r2SCAN meta-GGA predicts that IrInSn in F-43m has a ρ_calc of 11.07 g/cm^3, a formation energy ΔEcp relative to the most competing phases of -2 meV per atom, a crystal binding energy relative to isolated atoms of 4.55 eV/atom and an electronic DOS g(EF) of 0.50 per eV per atom.
a learned potential, in random cells that it relaxed and DFT didn't gives Sc6Nb3C8 in P-31m (pair: Nb Sc) an ordering energy from a machine-learning potential, with cells relaxed by the potential rather than by DFT of 9 meV per atom.
r2SCAN meta-GGA gives orthorhombic perovskite HfO₃Sr in Pnma, #62 (remark: without LO-TO splitting) a highest optical phonon frequency at Γ of 814 cm⁻¹.
r2SCAN meta-GGA gives the (011) surface plane of CdMg₂Sb₂ in Ibca, #73 a γ_surf of 0.47 J m-2.